Calculations on a neutral S vacancy in Cu2MgIn2S5 [Cm] with r2SCAN meta-GGA yield a change of the net moment by a vacancy of 0.00 μB.
Calculations on a neutral tellurium-site vacancy (VTe) in La3SbTe2 [Immm] with r2SCAN+rVV10 yield a change of the net moment by a vacancy of 0.00 μB.
Calculations on a neutral Sr vacancy in NaSrAu2In2 [Pmn21] with r2SCAN meta-GGA yield a change of the net moment by a vacancy of 0.00 μB.
With r2SCAN meta-GGA, we obtain for a neutral selenium-site vacancy (VSe) in CdPb3Se4 [R-3m] a change of the net moment by a vacancy of 0.00 μB.
Calculations on a neutral Mo vacancy in MoSeS [P-3m1] with r2SCAN+rVV10 yield a change of the net moment by a vacancy of 0.00 μB.
With r2SCAN+rVV10, we obtain for a neutral germanium-site vacancy (VGe) in CaGeSe2 [Pm] a change of the net moment by a vacancy of 0.00 μB.
With r2SCAN meta-GGA, we obtain for a neutral nitrogen-site vacancy (VN) in Zr3MgN4 [Pm-3m] a change of the net moment by a vacancy of 0.00 μB.
With r2SCAN+rVV10, we obtain for a neutral selenium-site vacancy (VSe) in Bi4Cs2Se7 [P21/m] a change of the net moment by a vacancy of 0.00 μB.